| formula | symmetry | case | method | result |
|---|---|---|---|---|
| HfNbCu2 | C2 | - | r2SCAN | net magnetic moment 0.0 μB per atom |
| Ti5VCrBi | Pmm2 | - | r2SCAN | volume 17 Å³ per atom |
| GaV2O5 | P-1 | - | r2SCAN+U | formation energy -2.4 eV per atom |
| BiInTe2 | R-3m | - | rev-vdW-DF2 | volume 34 Å³ per atom |
| ZrSi2N4 | P6_122 | - | r2SCAN | formation energy -1.3 eV per atom |
| CaMg3Nb5 | P3m1 | - | r2SCAN | largest atomic moment 0.73 μB; magnetisation 0.11 T; size of the spin polarisation at Fermi level 12 %; lead of parallel spins over the best other order 10 meV per magnetic atom |
| CoSnO4 | Cmcm | - | r2SCAN+U+rVV10 | largest atomic moment 2.92 μB; magnetisation 0.00 T; lead of parallel spins over the best other order -20 meV per magnetic atom |
| NaRaP | P-62m | (0001) surface | r2SCAN | surface energy 0.7 J/m² |
| Ca3SnO4 | R3m | - | r2SCAN | density 4.30 g/cm³; energy above competing phases 146 meV/atom; cohesive energy 5.27 eV/atom |
| V11Mn8Al5 | Cmmm | - | r2SCAN | density 5.69 g/cm³; cohesive energy 4.24 eV/atom; states at Fermi level 0.31 per eV per atom |
| HfTaN3 | Cmcm | - | r2SCAN | net magnetic moment 0.0 μB per atom |
| ZrRuO4 | P21212 | - | r2SCAN | density 6.11 g/cm³; energy above competing phases 133 meV/atom; cohesive energy 6.23 eV/atom |
| DyVO3 | Pnma | - | r2SCAN+U | shear modulus 90 GPa; Young's modulus 237 GPa |
| CuIn3Si2 | P-1 | - | r2SCAN | formation energy 0.0 eV per atom |
| Pt5CuIn4 | Pmm2 | - | BEEF-vdW | net magnetic moment 0.0 μB per atom |
| LaNiInRuO6 | P4/nmm | - | r2SCAN+U | formation energy -1.8 eV per atom |